DFT results

We ran r2SCANh on BeSe (space group P2/m) and found that its calculated least direct gap is 2.33 eV and its density is 4.46 g/cm³. In experiments on BeSe (sphalerite, F-43m), the density is 4.315 g/cm³. In experiments on BeSe (zincblende, F-43m), the smallest direct gap is 5.5 eV (direct gap at zone centre). When tetragonal Be<sub>2</sub>N<sub>2</sub>Sr (space group I4/mcm) is calculated with DFT-HSE06, the calculated least direct gap is 3.18 eV and the calculated band gap with spin-orbit coupling is 3.06 eV. We ran r2SCAN+rVV10 on cubic AcO (3 1 1) (space group F-43m) (remark: may be polar) and found that its surface energy is 0.4 J/m². We ran DFT-HSE06 on tetragonal BaHfNaO<sub>6</sub>Sb (space group P4<sub>2</sub>/nnm) and found that its volume is 13 Å³ per atom. We ran DFT-r2SCAN on tetragonal Ba<sub>2</sub>CuNb<sub>3</sub>O<sub>10</sub> (space group P4/mmm) and found that its density is 5.07 g/cm³ and its cohesive energy is 6.31 eV/atom. When hexagonal AgAsSr (space group P6<sub>3</sub>/mmc) is calculated with DFT-r2SCAN, the shear modulus is 35 GPa and the Young's modulus is 87 GPa. When orthorhombic aluminium tantalate (space group Cmmm) is calculated with DFT-r2SCAN, the shear modulus is 134 GPa and the Young's modulus is 338 GPa. When hexagonal Rh<sub>2</sub>SiY (space group P6<sub>3</sub>/mmc) (slab: large) is calculated with DFT-r2SCAN, the adsorption energy of H2O by r2SCAN is -1.10 eV, the adsorption energy of NH3 by r2SCAN is -1.13 eV and the adsorption energy of H2O less that of NH3 by r2SCAN is 0.030 eV. When rhombohedral CdF<sub>6</sub>Ni (space group R-3) is calculated with r2SCAN+rVV10, the net magnetic moment is 0.0 μB per atom. We ran DFT-r2SCAN on rhombohedral B<sub>2</sub>Co<sub>3</sub>Zr (space group R-3m) and found that its net magnetic moment is 0.0 μB per atom. When monoclinic aluminium selenide (space group Cc) is calculated with DFT-r2SCAN, the density is 3.83 g/cm³, the energy above competing phases is -43 meV/atom and the cohesive energy is 3.96 eV/atom. In the lab, Al2Se3 (Cc) shows a density of 3.91 g/cm³ (monoclinic). In the lab, Al2Se3 (phase not stated) shows a cohesive energy of 3.93 eV per atom (heats of formation). When orthorhombic IrNiO<sub>6</sub>W (space group Cmm2) is calculated with DFT-r2SCAN, the net magnetic moment is 0.0 μB per atom.